Simulation summary

- clean Si(001)-2×1 at an in-plane strain of −3.0%, reaction BH3(g) → BH2* + H* (dissociative adsorption) at the two atoms of one dimer (bare Si and bare Si), in-plane supercell area 2.22 nm²: HSE06-D3(BJ)//r²SCAN+rVV10 (remark: not checked against measurements) ΔE_ads before reaction (negative if bound) -2.07 eV, energy of reaction, from isolated reactants to product -2.02 eV
- hydroxylated (101) surface of α-cristobalite SiO2, 4.9 OH nm⁻², all single silanols, reaction Hf-O-H* + AlMe3 → Hf-O-AlMe2* + CH4 (next cycle's ligand exchange; following O-H* + HfCl4 → O-HfCl3* + HCl and then O-HfCl3* + H2O → O-HfCl2(OH)* + HCl and then O-HfCl2(OH)* + H2O → O-HfCl(OH)2* + HCl and then O-HfCl(OH)2* + H2O → O-Hf(OH)3* + HCl; the grafted Hf is bonded to one O and one OH of the surface), in-plane supercell area 1.63 nm²: HSE06-D3(BJ)//r²SCAN+rVV10 (remark: not checked against measurements) ΔE_ads before reaction (negative if bound) -1.52 eV, reaction energy from separated reactants to separated products -2.19 eV, overall reaction energy at the best site found, separated reactants to separated products -2.47 eV, pre-desorption reaction energy, from separated reactants to adsorbed products -2.32 eV, E_des of the gaseous product 0.13 eV